First-principles data

formula	symmetry	system	functional	remark	result
NH$_{2}$ adsorbate on the unpassivated Ta-terminated θ-TaN(0001) surface	-	intact molecule, surface coverage 1.12 nm^-2	RPBE	the same calculation in r2SCAN+rVV10 missed its lab check; the surface is metastable, as it has a lower form; at best metastable, as a reacted form is lower in r2SCAN+rVV10	adsorption energy (negative if bound) -3.78 eV
NiCl adsorbed on Si-terminated NiSi2(111)	-	-	rev-vdW-DF2	-	net Bader charge on the adsorbate -0.82 e; work function change on adsorption (one adsorbate per 1.15 nm²) 0.15 eV; highest harmonic wavenumber of the adsorbate 262 cm-1
beta-Si$_{3}$N$_{4}$ (0001) surface, 6.0 NH$_{2}$/nm² + 6.0 NH/nm²	-	reaction N-Ti(NMe2)3* + NH3 → N-Ti(NH2)(NMe2)2* + HNMe2 (co-reactant's ligand exchange; following N-H* + Ti(NMe2)4 → N-Ti(NMe2)3* + HNMe2; the grafted Ti is bonded to one NH of the surface), surface supercell of 1.50 nm²	rev-vdW-DF2//r²SCAN+rVV10	r2SCAN+rVV10 missed its lab check on barriers; includes a rearrangement after desorption	overall barrier (largest rise from any state to a later one, desorption included) 0.79 eV
a-In–Ga–Zn–O with cation ratio In:Ga:Zn = 5:1:3	-	Zn atom (bonded to 5 O; 2.58 Å from the defect) at interstitial H (charge -1; as H on metal; nearest metals Zn at 1.7 Å, In at 1.8 Å, Zn at 2.6 Å, Zn at 3.1 Å and Ga at 3.2 Å)	LAK on r²SCAN geometries	such values missed their lab check; a learned potential made the glass; usually not the lowest form at this charge	quadrupole coupling C_Q of ⁶⁷Zn 19.5 MHz
Si-N cleavage reaction in the SiN_x wet etch by aqueous HF (model cluster Si(NH$_{2}$)$_{2}$F-NHSiH$_{3}$)	-	4 additional explicit water molecules, 1 M etchant, associative mechanism	ωB97M-V/SMD//B3LYP-D4	this method missed its lab check; a structure keeps a stray imaginary mode; the vibrations don't confirm a saddle	electronic energy of the fifth transition state relative to the separated reactants (H transfer) -109.2 kJ/mol
(001)Si/SiO$_{2}$ structure (model no. 3)	-	O vacancy (charge 0; 2.7 Å into the amorphous SiO2 from the interface; nearest its centre are Si at 1.2 Å, Si at 1.5 Å and O at 2.1 Å) in a stack	PBEsol on HSE06 geometries	atoms' shifts narrowly missed their lab check; one small model of the interface	initial-state O 1s binding-energy shift caused by the defect (mean over 2 atoms 2.6 Å from the defect's centre) -0.01 eV; initial-state O 1s binding-energy shift caused by the defect (one atom 3.2 Å from the defect's centre) 0.06 eV; initial-state Si 2p binding-energy shift caused by the defect (one atom 3.4 Å from the defect's centre) 0.12 eV; initial-state Si 2p binding-energy shift caused by the defect (one atom 3.7 Å from the defect's centre) 0.05 eV; initial-state O 1s binding-energy shift caused by the defect (one atom 3.7 Å from the defect's centre) 0.01 eV; initial-state O 1s binding-energy shift caused by the defect (one atom 3.8 Å from the defect's centre, the lower in value of 2 sorts there) -0.05 eV
N DB (two Si backbonds) + H near the Si$_{3}$N$_{4}$/Si(001) interface	-	0.7 Å from interface 1 on the Si side	HSE06	one site in one model; a lower structure may be missing; this method missed its lab check	binding energy (positive if bound) relative to a free H atom (Fermi level at mid-gap of Si) 3.69 eV; binding energy (positive if bound) relative to a free H atom (Fermi level at the CBM of Si) 3.12 eV
gaseous SnCp⁻	-	triplet, rearranged, anion of: (cyclopentadienyl)tin	ωB97X-D3(BJ)	-	shortest Sn-C distance 2.443 Å
Si(111), with one OH on each top Si atom	-	etch step (*Si)3Si(OH) + HBr(g) → (*Si)3SiBr + H2O(g) (HBr replacing OH), 1.15 nm² cell	transition-state theory on HSE06-D3(BJ)//r²SCAN+rVV10	r2SCAN+rVV10 missed its lab check on barriers; a higher saddle may lie on the way; the saddle covers only a later part of the step	log10 of the rate of crossing the barrier in s⁻¹ (from the gas at 1 Torr, per free site, 25 °C) 0.5; log10 of the rate of crossing the barrier in s⁻¹ (from the gas at 1 Torr, per free site, 250 °C) 0.8; log10 of the rate of crossing the barrier in s⁻¹ (from the gas at 1 Torr, per free site, 600 °C) 1.0; log10 of the rate constant of crossing the barrier in s⁻¹ (from the start of the path, 25 °C) 1.6; log10 of the rate constant of crossing the barrier in s⁻¹ (from the start of the path, 250 °C) 6.3; log10 of the rate constant of crossing the barrier in s⁻¹ (from the start of the path, 600 °C) 8.7
gas-phase Br-loss channel [GeBr$_{3}$]⁺ → [GeBr$_{2}$]⁺ + Br	-	-	ωB97M-V//ωB97X-D3(BJ)	not checked against measurements	dissociation energy at 0 K 2.88 eV
Si1 Zr1	Cmcm, no. 63	anti-site disordering, chemical long-range order 0.75 on a scale from 0 for random to 1 for ordered	PBEsol	the lattice partly rebuilt itself on relaxing; a cell changed shape, which a film might not allow	density of states at the Fermi level 0.51 states/(eV atom); energy above the perfect crystal 0.352 eV/atom
amorphous Ta$_{2}$O$_{5}$ surface with an OH density of 4.7 nm⁻²	-	tricarbonyl(2,3-dimethylbutadiene)ruthenium adsorbed, supercell area of 1.27 nm²	HSE06-D3(BJ)//r²SCAN+rVV10	not checked against measurements; one patch of a glass that a learned potential made; the slab has a lower form	molecular adsorption energy (negative if bound) -1.34 eV
HfAs2	Pnma	r2SCAN structure, axes b < a < c	HSE06	-	mean Fermi velocity 5.59 ×10⁵ m/s
gaseous [GaHCl2]2	-	-	PBE0-D3(BJ)	-	dipole moment 0.03 D; HOMO energy -9.08 eV; calculated HOMO-LUMO gap 7.80 eV; zero-point energy 53.6 kJ/mol; standard entropy at 298 K 431 J/(mol K); harmonic wavenumber of the strongest infrared band 275 cm-1
bare C54-TiSi2(001)	-	reaction aniline → NHPh* + H* (by N-H scission, with further changes of bonds), 1.57 nm² cell	r²SCAN+rVV10	this method missed its lab check on barriers; includes a rearrangement of the surface; other bonds change too; the slab has a lower form	activation barrier (from the adsorbed state) 1.04 eV
neon–gold neutral-atom pair in isolation	-	b = 0 trajectory on the lowest electronic state found, as a function of relative translational energy	scalar-relativistic r²SCAN	not checked against measurements	distance of closest approach (at 1000 eV) 0.529 Å; distance of closest approach (at 3000 eV) 0.3612 Å
Ga-doped layered hexagonal Al$_{0.75}$Sc$_{0.25}$N (33.3% of cation sites, layers held flat)	-	cell and ions relaxed to zero stress, single Al$_{20}$Ga$_{16}$Sc$_{12}$N$_{48}$ SQS cell	r²SCAN+rVV10	-	effective coordination number of Al 4.4; mean bond length of Al 1.965 Å; effective coordination number of Ga 4.3; mean bond length of Ga 1.998 Å; effective coordination number of Sc 4.8; mean bond length of Sc 2.113 Å
Ta-terminated rock-salt TaN(111) / C54 TiSi2(001) junction	-	layers listed bottom to top, 7:3 surface-cell match, strain up to 0.3%, close-packed rows of each crystal rotated 18° from those of the previous one, a < b < c setting	RPBE	the same calculation in r2SCAN missed its lab check; an idealized interface	work of adhesion (between the lower TaN and the upper TiSi2) 3.81 J/m²
bare Cu2O(111)	-	reaction Cu(tfac)* + H* (on O) → Cu vacancy holding 1 H + Cu(tfac)(g) (tfac = trifluoroacetylacetonate) at a top Cu atom (originally bonded to 1 O), 1.24 nm² cell	HSE06-D3(BJ)//r²SCAN+rVV10	not checked against measurements; its electronic state is in doubt	desorption energy of the etch product 3.99 eV
As1 B1	F-43m, no. 216	ISF lying in the (111) plane, 3% out-of-plane tensile strain, with work against the resulting constant stress counted in the energy	HSE06 on r²SCAN geometries	not checked against measurements	fault energy 17.8 mJ/m²
antipolar orthorhombic (Pbca) ZrO2 with Gd on 3.12% of the cation sites, Ga on 3.12% of the cation sites and compensating vacancies on 1.56% of the O sites	-	stress-free, one quasi-random Zr30GdGaO63 cell	LDA	not checked against measurements	energy relative to the polar Pca21 phase -11.0 meV per formula unit
gas-phase reaction BH3(CO) → BH3 + CO	-	-	a collision-limit estimate on ωB97M(2)//PBE0-D3(BJ)	not checked against measurements	log10 of an upper bound on the high-pressure rate constant in s⁻¹ (200 °C) 5.7; log10 of an upper bound on the high-pressure rate constant in s⁻¹ (300 °C) 7.7; log10 of an upper bound on the high-pressure rate constant in s⁻¹ (400 °C) 9.0
α-SnO	P4/nmm, no. 129	P at the O position	HSE06	-	distance from the P atom to its nearest neighbour, Sn (charge -1) 2.49 Å; displacement of the P atom from the lattice site (charge -1) 0.13 Å
clean ruthenium (0001) surface	-	reaction TiCl4 → TiCl3* + Cl*, in-plane cell area 1.01 nm², pressure of the gas 10 Pa	transition-state theory on optB88-vdW//r²SCAN+rVV10	r2SCAN+rVV10 missed its lab check on sticking probabilities; a higher saddle may lie on the way; other bonds change too; the product can fall back, so it assumes a further step that takes 1 s	log10 of the net rate per site in s⁻¹, ignoring competing reactions (150 °C) 1.1; log10 of the net rate per site in s⁻¹, ignoring competing reactions (250 °C) 1.0; log10 of the net rate per site in s⁻¹, ignoring competing reactions (350 °C) 0.9; log10 of the net rate per site in s⁻¹, ignoring competing reactions (450 °C) 0.9
Si1 Ti1	Pnma, no. 62	(011) facet, outer planes as cut: Ti2/Ti2/Si2/Si2 at depths of 0.0/0.7/1.5/2.1 Å, axes: 6.5 × 3.6 × 5.0 Å	RPBE//rev-vdW-DF2	not checked against measurements	surface energy (at mid-range chemical potentials) 2.84 J/m2
unsupported (011) nanosheet comprising 8 cationic layers of m-HfO$_{2}$ (P21/c)	-	with 3 adsorbed NH$_{3}$ per face in a 37 Å² surface unit cell	PBEsol on r²SCAN+rVV10 geometries	not checked against measurements	surface energy (mean of both faces, relative to the crystal and free NH3 at 0 K) 0.24 J/m2; energy relative to the bulk monoclinic (P21/c) phase and free NH3 at 0 K 70.9 meV per cation; energy change from the bare film (per NH3 taken up, negative if favorable) -1.078 eV
methylated amorphous SiO$_{2}$ with 2.8 × 10¹⁴ Si-CH$_{3}$/cm² and 1.4 × 10¹⁴ OH/cm² (SiOCH model)	-	RuO4 adsorbed on a full inhibitor layer of 1,3-dimethylimidazol-2-ylidene (bound by IMe + H* → C5H9N2*; 0.7 per nm²), supercell area of 1.45 nm²	transition-state theory on HSE06-D3(BJ)//r²SCAN+rVV10	not checked against measurements; one patch of a glass that a learned potential made; the slab may have a lower form; with estimated vibrations	Arrhenius activation energy of molecular desorption (250 °C) 0.37 eV; log10 of the rate constant of molecular desorption in s⁻¹ (150 °C) 11.0; log10 of the rate constant of molecular desorption in s⁻¹ (250 °C) 11.9; log10 of the rate constant of molecular desorption in s⁻¹ (350 °C) 12.4
reaction MoH2Cp2* → MoH2(cyclo[CCHCHCHCH])(Cp)* + H* on Mo(110) precovered with 1.7 (Cp) per nm²	-	A = 1.75 nm²	harmonic transition-state theory on r²SCAN+rVV10//rev-vdW-DF2	the same calculation in rev-vdW-DF2 missed its lab check on clean surfaces' barriers; may be too fast, as any rise to the separated fragments isn't counted	log10 of the forward rate constant in s⁻¹ (200 °C) 3.7; log10 of the forward rate constant in s⁻¹ (300 °C) 5.3; log10 of the forward rate constant in s⁻¹ (400 °C) 6.5; log10 of the reaction probability per collision from the gas (300 °C, if the layer doesn't block it) 0.0
Cu1 In1 Y1	P-62m, no. 189	r2SCAN-relaxed structure	LAK + Boltzmann transport with a constant mean free path	the same calculation in r2SCAN missed its lab check; so anisotropic that a polycrystal's value can lie far from the mean	apparent carrier density from the size of the mean Hall coefficient at 295 K 0.839 ×10²² cm⁻³; Hall mobility at 295 K per nm of mean free path 3.81 cm²/(V s)
Si–Si backbond cleavage by aqueous HF$_{2}$⁻ at SiF-Si in the H-terminated Si9 dimer cluster model of Si(100)	-	3 additional explicit water molecules, 1 M etchant, associative mechanism	ωB97M-V/C-PCM//B3LYP-D4	this method missed its lab check; no saddle was found, so a constrained structure stands in for it	Gibbs energy of the third transition state relative to the separated reactants (Si-F forms and H transfer, 25 °C) 67.2 kJ/mol
reaction C$_{2}$H$_{2}$* → 2 CH* on Si-terminated tetragonal MoSi$_{2}$(112)	-	-	harmonic transition-state theory on RPBE//rev-vdW-DF2	the surface itself rearranges	log10 of the forward rate constant in s⁻¹ (200 °C) 1.8; log10 of the forward rate constant in s⁻¹ (300 °C) 3.8; log10 of the forward rate constant in s⁻¹ (400 °C) 5.2; log10 of the backward rate constant in s⁻¹ (300 °C, per site at unit coverages) -1.4; log10 of the reaction probability per collision from the gas (300 °C) -0.2
a 4-layer stack of MoS2 in AbA BaB AbA BaB stacking	-	sites lettered from the bottom, anions in capitals	rev-vdW-DF2 with spin-orbit coupling	not checked against measurements	valence band maximum relative to the vacuum above (at Γ) -5.570 eV; share of the valence band maximum on layer 1 from the bottom 10 %; share of the valence band maximum on layer 2 from the bottom 40 %; share of the valence band maximum on layer 3 from the bottom 40 %; share of the valence band maximum on layer 4 from the bottom 10 %; conduction band minimum relative to the vacuum above (at 0.53 of the way from Γ to K) -4.594 eV